* α-Al2O3 in R-3c, O–Cl complex (O_i–Cl_O), charge 0, spin 1/2, about C1 symmetry, nucleus: Al with 7 O at 1.87 to 2.18 Å, 1.95 Å from the atom with the most spin: PBEsol on HSE06 geometries (remark: this charge is never the stable one) ²⁷Al quadrupolar coupling constant 2.69 MHz, ∫(ρ↑ − ρ↓) dV over the atom's Voronoi cell -0.004 electrons
* AlN, Sc–Hf complex (Sc_Al–Hf_Al), charge 0, spin 1/2, about C1 symmetry, nucleus: Al with 4 N at 1.84 to 1.91 Å, 3.14 Å from the atom with the most spin: r2SCAN on HSE06 geometries ²⁷Al quadrupolar coupling constant 3.10 MHz, ∫(ρ↑ − ρ↓) dV over the atom's Voronoi cell 0.005 electrons
* C-type Y2O3, vacancy–Al complex (V_O–Al_Y), charge -1, spin 1/2, on the Y site with 6 O at a mean 2.28 Å, about C1 symmetry, nucleus: Al with 2 O at 1.80 to 1.81 Å, part of the defect, 3.31 Å from the atom with the most spin: PBEsol on HSE06 geometries ²⁷Al quadrupolar coupling constant 19.7 MHz, ∫(ρ↑ − ρ↓) dV over the atom's Voronoi cell 0.120 electrons
* α-quartz SiO2 in P3221, Al on Si's site next to Zr on Si's site, charge 0, spin 1/2, about C1 symmetry, nucleus: Al with 4 O at 1.69 to 1.80 Å, part of the defect, 1.8 Å from the atom with the most spin: DD-PBE0 on HSE06 geometries (remark: HSE06, which gave the structure, may spread the hole too far) ²⁷Al quadrupolar coupling constant 15.9 MHz, ∫(ρ↑ − ρ↓) dV over the atom's Voronoi cell -0.012 electrons